{"compound": "Tc2Al", "space_group": "No. 139", "system": "-2.25% uniaxial strain along [001], other dimensions held", "method": "GGA-PBEsol", "mean distance to the closest neighbouring atom [angstrom]": 2.583, "shortest Tc nearest-neighbour distance [angstrom]": 2.571, "longest Tc bond length in the first coordination shell [angstrom]": 3.127}